First-principles data

crystal & space group & method & remark & energy of formation [eV per atom] \\
\hline
tetragonal Y$_{3}$Co$_{2}$Ga & No. 123 & SevenNet-l3i5 (machine-learned potential) & - & -0.3 \\
WMo3S8 & P-6m2 & HSE06+D3(BJ) & - & -1.1 \\
VTiSi2C4 & P3m1 & MACE-MPA-0 (machine-learned potential) & - & -0.1 \\
monoclinic PbTi$_{4}$O$_{9}$ & No. 5 & r²SCAN+rVV10 & - & -3.0 \\
rhombohedral ordered Mg$_{0.25}$Zn$_{0.75}$Se$_{0.25}$Te$_{0.75}$ & No. 160 & LDA & - & -0.6 \\
SrCaPd2O6 & Amm2 & LDA & - & -1.9 \\
tetragonal CsKPdH$_{2}$ & No. 107 & r²SCAN & - & -0.3 \\
orthorhombic Hf$_{2}$ZnN & No. 63 & PBEsol & - & -1.1 \\
rhombohedral K$_{3}$RbBeSb$_{2}$ & No. 160 & PBEsol & - & -0.3 \\
tetragonal Cu$_{4}$As & No. 87 & WC & doubtful: it includes the strain energy of another functional's geometry & 0.0 \\
orthorhombic RbMgAuTe$_{2}$ & No. 67 & WC & - & -0.7 \\
orthorhombic Li$_{2}$CaI$_{4}$ & No. 65 & r²SCAN & - & -1.7 \\
MgCd4S5 & R3m & r²SCAN & - & -1.0 \\
rhombohedral AuAlSe$_{2}$ & No. 166 & PBEsol & - & -0.5 \\
MgTa3C & Pm-3m & TM & - & 0.0 \\
BeZnTe2 & Cm & WC & doubtful: it includes the strain energy of another functional's geometry & -0.4 \\
trigonal CdPb$_{2}$Se$_{3}$ & No. 164 & SevenNet-l3i5 (machine-learned potential) & - & -0.5 \\
tetragonal ordered Sc$_{3}$Pd$_{2}$Al$_{0.5}$In$_{0.5}$ & No. 139 & r²SCAN & - & -0.8 \\
CaMoAsO6 & P312 & HSE06 & - & -2.0 \\
rhombohedral KLu$_{2}$NbO$_{6}$ & No. 146 & r²SCAN & - & -3.2 \\
monoclinic BaPtAs$_{2}$O$_{8}$ & No. 12 & SevenNet-l3i5+D3(BJ) (machine-learned potential) & - & -1.4 \\
tetragonal BaMgGa$_{3}$ & No. 119 & PBEsol & - & -0.4 \\
cubic TaFe$_{4}$Pd & No. 216 & HSE06 & - & -0.1 \\
tetragonal Sc$_{2}$RhAu & No. 123 & RPA@r²SCAN & - & -0.9 \\
monoclinic BeCuGaTe$_{3}$ & No. 8 & PBEsol & - & -0.3 \\
monoclinic Ca$_{2}$ReNi$_{2}$ & No. 12 & LDA & doubtful: it includes the strain energy of another functional's geometry & 0.1 \\
W5Mo3 & Im-3m & MACE-MPA-0 (machine-learned potential) & - & 0.0 \\
trigonal BeZn$_{3}$Te$_{4}$ & No. 156 & PET-OMAD-S+D3(BJ) (machine-learned potential) & - & -0.3 \\
PbSbO2I & I4mm & LDA & doubtful: it includes the strain energy of another functional's geometry & -1.4 \\
monoclinic AgCuO$_{2}$ & No. 12 & MACE-MPA-0 (machine-learned potential) & doubtful: it relaxed to a cell whose proportions differ from the given one's by over 8% & -0.5 \\
tetragonal ScCoSi & No. 129 & r²SCAN & - & -0.8 \\
VFe3Se4 & P-43m & PET-OMat-S (machine-learned potential) & - & -0.3 \\